1. bare Cu(111), surface Cu atom (bonded to 9 Cu, and to N of the adsorbate; 0.1 Å above the adsorbate-free surface's top heavy atom; one of 3 alike) beside intact adsorbed NH, coverage 1.14 per nm²: r²SCAN on r²SCAN+rVV10 geometries net Bader charge of the copper atom in the ground state 0.21 e, QTAIM charge of Cu in the presence of the core hole, including the hole's charge 0.69 e
2. gaseous BO2, name: boron dioxide: PBE0-D3(BJ)//ωB97X-D3(BJ) (remark: not checked against measurements) vertical ionisation energy (VIE) 13.01 eV, adiabatic ionization energy 12.98 eV, EA (vertical) 4.24 eV, vertical detachment energy of the anion 4.24 eV
3. SnO2 (P42/mnm) with Si on 3.12% of the Sn sites (8.6×10²⁰ cm⁻³), periodic array of neutral dopants, at the undoped r2SCAN lattice, no spin-orbit coupling: LAK on r²SCAN geometries (remark: not checked against measurements) calculated energy gap of the pure host crystal 2.192 eV, calculated minimum filled-to-empty band gap E_gap of the doped material across the Brillouin-zone sampling points 2.018 eV
4. amorphous In-Ga-Zn oxide (In:Ga:Zn = 4:2:3), O atom (bonded to 4 In at 2.11 to 2.42 Å), defect-free, quenched sample 6: r2SCAN (remark: such values missed their lab check; a learned potential made the glass) ¹⁷O quadrupolar coupling constant C_Q -2.70 MHz, quadrupolar asymmetry parameter ηQ 0.17
5. ScAl (Pm-3m), O migration by the interstitial mechanism: PBEsol on rescaled r²SCAN geometries (remark: not checked against measurements) Em (3D diffusion, without ZPE) 2.17 eV, migration energy Em for three-dimensional diffusion including r2SCAN ZPE 2.16 eV
6. amorphous HfSiO4, one Kr atom, at one cell's bottleneck, in a ring of 1 Hf, 5 Si and 6 O atoms, centred 1.86 Å from the nearest atom of the undisturbed glass, closest contact Kr to O 2.58 Å: r²SCAN+rVV10 (remark: a learned potential made the glass) length of the activated jump 3.9 Å, net displacement of the most displaced host atom in the barrier-crossing event 0.6 Å, energy barrier for that single jump from its higher-energy side at coarser settings 1.67 eV, Em of that single hop from its lower-energy site (coarser settings) 2.58 eV
7. SiH* → H* + Si* on Ni-terminated δ-Ni₂Si(100) (b < a < c setting): optB88-vdW//rev-vdW-DF2 (remark: the same calculation in rev-vdW-DF2 missed its lab check) energy barrier for the surface reaction from the adsorbed initial state 0.29 eV
8. SiMeCl3 adsorbed on α-cristobalite SiO2(101) with 2.4 OSiMe3 and 2.4 OH per nm², coverage 0.61 per nm², intact: ωB97M-V//r²SCAN+rVV10 (remark: not checked against measurements; one of several forms of this termination) ΔE_ads (negative means binding) -0.49 eV
9. gas-phase dissociative electron attachment e⁻ + SnMe(vinyl) → SnMe⁻ + C2H3: ωB97M-V//ωB97X-D3(BJ) (remark: not checked against measurements) thermochemical onset at 0 K 1.96 eV
10. interstitial O in amorphous In-Ga-Zn-O with an In:Ga:Zn atomic ratio of 2:3:1, at a site where it rests at charge 0 as a peroxide ion, with O bonded to In at 2.13 Å, In at 2.19 Å, and O bonded to Ga at 2.00 Å, Zn at 2.01 Å: HSE06 (remark: a learned potential made the glass; not checked against measurements, and a related check on crystals missed; one site in one model) (0/2-) CTL above the VBM 1.83 eV
11. thermal ALD of NiSi on Ni/Si-terminated NiSi(111) from Ni(Me-amd)2, then SiHCl3, then H2, doses: 10 Pa for 2 s then 100 Pa for 10 s then 100 Pa for 10 s, with 5 s purges, Me-amd: N,N'-dimethylacetamidinate: a mean-field microkinetic model on RPBE//rev-vdW-DF2 (worse than guessing on published processes) (remark: this model missed its lab check; growth from the precursor alone may be false; the precursor already loosens a ligand as it lands; the model has no sink for the precursor's carbon, so any that stays limits growth; unlimited, CVD-like growth from an endless supply of gas, off the film's composition, with solid C favoured) net growth per cycle (GPC) of Ni at 300 °C 4.3 atoms/nm², net growth per cycle (GPC) of Si at 300 °C 0.00 atoms/nm², net growth per cycle (GPC) of Ni at 400 °C 920 atoms/nm², net growth per cycle (GPC) of Si at 400 °C 0.00 atoms/nm²
12. Si(111), with one H on each top Si atom, etch step Cl(g) → Cl (on the site's own Si), with none of the surface's bonds parted (the first reaction of Cl• near the Si-Si back bond of (*Si)3SiCl), 1.15 nm² cell: rev-vdW-DF2//r²SCAN+rVV10 (remark: r2SCAN+rVV10 missed its lab check on barriers; a barrierless path may exist; another bond may react more easily; its electronic state is in doubt; semilocal DFT tends to lower or remove radicals' barriers; the etchant has already bound at the start; the saddle covers only part of the step; the saddle may be that of another motion) transition-state energy relative to the final state, ETS − EFS 0.12 eV
13. the gas-phase dissociation Co(tBu-dad) → Co + tBu-dad, tBu-dad: 1,4-di-tert-butyl-1,4-diazabutadiene: ωB97M-V//ωB97X-D3(BJ) (remark: not checked against measurements; a ground state's spin is unsure) BDE at 0 K 2.10 eV
14. a 4-atom Nb cluster on monolayer MoS2, lowest form found, unreacted with the surface: r²SCAN+rVV10 (remark: this method missed its lab check; rests on an intact structure that is metastable against reacting with the surface) Eb/n relative to isolated adatoms (positive = attractive) 1.70 eV, binding energy of one atom to the rest of the adsorbed cluster, relative to an isolated adatom (positive if bound) 2.26 eV, E/atom above the bulk metal 2.43 eV, energy released per atom on forming the adsorbed cluster from free gas-phase atoms (positive if exothermic) 4.33 eV, energy required to break up into separate 2- and 2-atom clusters on the surface 3.18 eV
15. Ru (P6₃/mmc, hexagonal), atomic nitrogen adsorbed on the (0001) surface, unreconstructed, with the A step (close-packed, with a square microfacet), on the vicinal (01-19) surface with terraces 10.5 Å wide on average, between A and B steps in turn, one N per 8.1 Å of step, with N at the step, bonded to 1 Ru of the step's edge: PBEsol height h above the ideal (unrelaxed) step edge 1.45 Å, lateral distance from the unrelaxed step edge (positive towards the lower terrace) 0.81 Å, minimum N-Ru distance 1.65 Å
16. dipolar dissociation (DD) channel e + CF₃SH → H⁻ + [CF₃S]⁺ + e (gas phase, rearranged cation), parent molecule: trifluoromethanethiol: CCSD(T)//ωB97X-D3(BJ) (remark: not checked against measurements) thermochemical onset at 0 K 12.60 eV
17. wurtzite AlN with Mg on 16.7% of the cation sites and Ta on 8.33% of the cation sites, (0001) film at -3% biaxial strain, one quasi-random Al36Mg8Ta4N48 cell, single domain: PBEsol (remark: the same calculation in r2SCAN+rVV10 missed its lab check) clamped-film piezoelectric coefficient d33,f along the film normal 3.48 pm/V
18. amorphous In-Ga-Zn-O (In:Ga:Zn = 1:3:6), O atom (bonded to 2 Ga and 2 Zn; 2.78 Å from the defect) at interstitial H (charge -1; as a hydroxyl; nearest metals Zn at 2.5 Å, Zn at 2.6 Å, Zn at 2.7 Å, Ga at 2.8 Å and Ga at 2.8 Å): HSE06 on r²SCAN geometries (remark: such values missed their lab check; a learned potential made the glass; metals trap two of the electrons, and in HSE06 such forms are almost never as stable as charge +1) ¹⁷O quadrupolar coupling constant C_Q -3.13 MHz
19. GaAs (F4̄3m, cubic), O_As substitutional defect at a 30° Shockley partial with Ga core, Burgers vector 1/6⟨112⟩, line along ⟨110⟩, glide plane (111), core structure: glide set, with its core atoms paired along the line, one defect per 16.0 Å of line: r2SCAN (remark: this method missed its lab check in Si; includes the potential of a charged line, which depends on the cell) defect–dislocation interaction energy at defect charge q = +1, with attraction counted as positive 0.95 eV, defect–dislocation interaction energy at defect charge q = -1, with attraction counted as positive 0.82 eV
20. an O vacancy with added NH near the interface of amorphous Al2O3 on bixbyite In2O3(001), 0.0 Å into the bixbyite In2O3 from interface 1: HSE06 (remark: one site in one model; shallow levels aren't counted) ground-state defect charge q for εF at the valence-band maximum of In₂O₃ (bixbyite) 2 e, net charge of the most stable defect state when EF coincides with EC of bixbyite In₂O₃ 0.00 e
21. wurtzite GaN doped with Be on 18.8% of cation sites and charge-compensated by vacancies on 6.25% of the N sites, stress-free, one quasi-random Ga39Be9N45 cell, lowest unconstrained path found for polarization reversal in 48 formula units: r²SCAN+rVV10 (remark: not checked against measurements) activation barrier for ferroelectric switching 100.3 meV per formula unit
22. bare W(110), reaction Mo(NMe2)4 → Mo(NMe2)3* + NMe2* (Mo(NMe2)4 = tetrakis(dimethylamido)molybdenum) at a full inhibitor layer of aniline (bound by aniline → C6H6N* + ½ H2; 2.0 per nm²), less one molecule per cell,, 1.48 nm² cell: optB88-vdW//r²SCAN+rVV10 (remark: not checked against measurements) TS energy relative to separated reactants -2.37 eV, activation energy Ea referenced to the adsorbed state 0.05 eV, ETS(inhibited) − ETS(uninhibited), each at its best site 1.80 eV, reaction energy from the separated reactants to the adsorbed products -2.99 eV
23. O vacancy near the interface of amorphous HfO₂ on monolayer WSe₂, 1.5 Å into the amorphous HfO2 from interface 2, at a site bonded to 3 Hf, Fermi level at the VBM of monolayer WSe2, against O2 molecules: r²SCAN+rVV10 (remark: one site in one model; a nearby site is lower; a lower state of another sort isn't counted; a lower structure may be missing; not checked against measurements) E_f (q = +2) 3.70 eV
24. monoclinic HfO₂, titanium dopant on a hafnium site, net spin 0 μB at charge 0 and 1 μB at charge -1: DD-r²SCAN (remark: the host also self-traps holes; such values missed their lab check) Eem^vert (h⁺ capture, initial q = -1) 3.00 eV, E_abs for hole photoemission to the valence band from q = 0 (vertical) 5.13 eV